formula  system  method  remark  result
reaction Rh(PF3)* → Rh* + PF3* on Si-terminated MnP-type RhSi(011) (axes b < a < c)  -  harmonic transition-state theory on optB88-vdW//rev-vdW-DF2  the same calculation in rev-vdW-DF2 missed its lab check on barriers  log10 of the forward rate constant in s⁻¹ at 200 °C -3.1; log10 of the forward rate constant in s⁻¹ at 300 °C -0.4; log10 of the forward rate constant in s⁻¹ at 400 °C 1.5; log10 of the reverse reaction rate per site in s⁻¹ at unit coverages and 300 °C 5.6
gaseous GeOI  name: iodooxogermanium  ωB97X-D3(BJ)  -  mode 1 harmonic frequency (3 modes sorted low to high) 128 1/cm; mode 2 harmonic frequency (3 modes sorted low to high) 234 1/cm; mode 3 harmonic frequency (3 modes sorted low to high) 912 1/cm
W(110) (clean surface)  tetrakis(tert-butoxo)hafnium adsorbed on a full inhibitor layer of ethanol (bound by EtOH → C2H5O* + ½ H2; 6.7 per nm²), surface cell area 1.48 nm², p = 10 Pa  transition-state theory on r2SCAN+rVV10  not checked against measurements; with estimated vibrations  common logarithm of the fraction of sites occupied by the intact molecule at equilibrium at 250 °C, disregarding reactions -10.3
anatase TiO2 with 1 In for Ti and 1 Sb for Ti in 8 formula units  lowest arrangement found, stress-free, space group P1, the ideal anatase cell's axes a ≤ b  GGA-PBEsol  the same calculation in r2SCAN+rVV10 missed its lab check; the cell is polar, so this may be a frozen ferroelectric's response  soft-mode frequency (E ∥ a) 122 1/cm; soft-mode frequency ω_s in the b direction 46 1/cm; soft-mode frequency along the c axis 333 1/cm; Δε_soft/ε_ion along a 0.19; b-axis soft-mode contribution normalized to the b-axis ionic dielectric constant 0.38; c-axis soft-mode contribution normalized to the c-axis ionic dielectric constant 0.16
phosphosilicate glass (P/Si molar ratio 0.125, simulated as Si32P4O74)  one triplet O2 molecule, at one cell's bottleneck, in a ring of 9 Si, 1 P and 10 O atoms, centred 2.06 Å from the nearest atom of the undisturbed glass, closest contact O to O 2.51 Å, at the transition state  r2SCAN+rVV10  the glass is a bond-switching model; the search can miss sites where the gas takes an electron or reacts  net molecular charge (Bader) -0.04 e; fraction of the gas-phase spin moment remaining localized on the molecule 0.98; bond length of the molecule 1.224 Å; Δr_max of the host atoms 0.48 Å; glass deformation energy E_def 0.29 eV
cleavage of the Si-N bond in Si(NH2)3-NH2 (Si3N4 cluster model) by aqueous HF in the presence of H3PO4  reactants plus 3 explicit H2O, preformed etchant complex conc. 1 M, associative mechanism  r2SCAN-D4/SMD//B3LYP-D4  this method missed its lab check; in ωB97M-V/SMD it lies below a neighboring minimum, so is no barrier from that side  relative free energy of the second transition structure (H transfer) at 25 °C, with the sum of the isolated reactants set to zero -103.0 kJ/mol
the reaction cyclo[C(C(CH2)2)CH(O)CHC(CH2)CHCH]* → cyclo[C(C(CH2)2)CH(O)CHC(CH)CHCH]* + H* on Ru(0001)  -  harmonic transition-state theory on RPBE//rev-vdW-DF2  -  log10 of the forward rate constant in s⁻¹ at 200 °C 2.8; log10 of the forward rate constant in s⁻¹ at 300 °C 4.7; log10 of the forward rate constant in s⁻¹ at 400 °C 6.0; log10 of the reverse reaction rate per site in s⁻¹ at unit coverages and 300 °C 8.0
SiIN(CH3)2* → N(CH3)2* + SiI* on Si-terminated tetragonal MoSi2(112)  -  RPBE//rev-vdW-DF2  -  E_TS − E_IS, with the adsorbed reactant as initial state 0.10 eV